Simulation summary

We ran DFT-r2SCAN on ordered Mg$_{2.5}$Zn$_{0.5}$Ga$_2$ (110) in No. 123 (d$_{slab}$ = 9.3 Å) and found that its calculated band gap E$_g$ is 0.00 eV.
When SnSeTe (010) in No. 62 (d$_{slab}$ = 8.1 Å) is calculated with DFT-r2SCAN, the EA is 4.50 eV.
We ran DFT-PBEsol on PuIn (110) in No. 123 (d$_{slab}$ = 13.2 Å) and found that its calculated band gap E$_g$ is 0.00 eV.
When the point defect Mg$_\text{Na}$ in Rb$_2$NaAsF$_6$ in No. 225 (1 out of 4) is calculated with r2SCAN+rVV10, the calculated maximum gap around the Fermi energy is 3.098 eV and the calculated gap between the highest occupied and lowest unoccupied levels is 0.000 eV.
When the point defect W$_\text{In}$ in rock-salt InP in No. 225 (12.5% W-doped) is calculated with r2SCAN+SOC, the N(E) within ~0.4 eV of E$_F$ is 0.408 states/eV per atom.
When LaTiIr$_2$Ga (100) in No. 119 (d$_{slab}$ = 4.1 Å) is calculated with DFT-PBEsol, the N(E) within ~0.2 eV of E$_F$ is 0.987 states/eV per atom.
We ran DFT-HSE06 on the (001) surface of Cs2MnSnTe4 in Fddd (12.7 Å film) and found that its VBM depth below vacuum is 4.77 eV.
When HfZr$_2$Ru$_3$Ge$_2$Si in No. 38 is calculated with DFT-r2SCAN, the average distance d$_{avg}$ from Zr to the 11 nearest atoms is 2.899 Å.
We ran TM on Mg$_3$PtPd$_2$Ga$_3$ in No. 189 and found that its calculated band gap E$_g$ is 0.00 eV.
We ran DFT-PBEsol on the (110) surface of BaSr2In3 in P4/mmm (8.6 Å film) and found that its surface energy per unit area is 0.58 J/m^2.
When YCu$_2$Si$_2$ in No. 139 is calculated with r2SCAN+SOC, the E$_{form}$ is -0.64 eV atom⁻¹.
We ran vdW-DF2 on a (010) film of FeCo5 (about 10 Å thick, with Ni for the outermost Co) and found that its work function Φ is 4.40 eV.